Calculated properties

r2SCAN gives the (010) face of BaNCSCl in P2$_{1}$/m (slab thickness = 9.3 Å) a surface energy γ of 0.31 J m⁻².

r2SCAN predicts that the (010) face of ordered Al$_{0.5}$In$_{0.25}$Ga$_{0.25}$Te$_{0.75}$Se$_{0.25}$ in Immm (slab thickness = 5.8 Å) has a density of states N(E) averaged over approximately E$_{F}$ ± 0.2 eV of 0.367 states/eV per atom.